Pd2Si3 (P63/mmc) by PBEsol => mean atomic volume 15.6 Å³ per atom
W2Co6Al3Cu (I4mm) by PBEsol+DMFT => calculated E_gap 0.00 eV
tetragonal AgSc2AsSe2 (I-4m2) by MS0 => mean atomic volume 28.1 Å³ per atom
monoclinic SiSSe (Cc), at the lattice parameters of GeSSe by HSE12s => calculated minimum direct band gap 3.844 eV